DFT (LDA) run on Ba3Sc2ZrS5O4 [P1] (remark: doubtful: it includes the strain energy of another functional's geometry) finished: mixing enthalpy with respect to P-3m1 Ba3Sc2ZrO9 and P-3m1 Ba3Sc2ZrS9 = -92.76 meV atom⁻¹
DFT-PBEsol run on Ba3Sc2ZrS7O2 [C2/m] (remark: doubtful: the cell and its end members may not have kept one structure) finished: mixing enthalpy with respect to P-3m1 Ba3Sc2ZrO9 and P-3m1 Ba3Sc2ZrS9 = -56.31 meV atom⁻¹